| crystal | symmetry | method | remark | static dielectric constant ε_0 | measured |
|---|---|---|---|---|---|
| Sr4SnS5 | I4, No. 79 | r2SCAN and r2SCAN+rVV10 | - | 20.4 | - |
| Li2P2S6 | C2/m, No. 12 | r²SCAN | - | 8.9 | - |
| Cs4K2CuSi2O8 | P42/mnm, No. 136 | r2SCAN and HSE06 | - | 8.5 | - |
| LiCaP3O9 | P-1, No. 2 | r²SCAN | - | 6.6 | - |
| ordered Sr0.5Ca1.5Sn | Pmc21, No. 26 | r²SCAN | - | 24.1 | - |
| AgSi2BO6 | C2/c, No. 15 | r²SCAN | - | 6.4 | - |
| La2SiO5 | C2/c, No. 15 | r²SCAN | - | 13.3 | - |
| LiNbO3 | C2/c, No. 15 | r²SCAN | - | 20.2 | LiNbO3 (R3c): static permittivity 28 (single crystal, along polar axis) |
| Zr5Ti7O24 | P2, No. 3 | r²SCAN | - | 61.8 | - |
| SrIn2S4 | Fddd, No. 70 | r2SCAN and r2SCAN+rVV10 | - | 9.7 | - |
| CeHf3O8 | P1 | r²SCAN | - | 28.1 | - |
| c-BP | - | r²SCAN | - | 8.8 | static permittivity 11 (zincblende, 300 K) |
| sulvanite Cu3NbS4 | P-43m, No. 215 | r²SCAN | - | 6.4 | - |
| FeSb3(PO4)6 | R3, No. 146 | r2SCAN+U and HSE06 | - | 6.7 | - |
| Zn(AsF6)F | Imma, No. 74 | r²SCAN | - | 5.8 | - |
| ordered SrZr0.5Ti0.5O3 | I4/m, No. 87 | r²SCAN | has imaginary modes | 74.5 | - |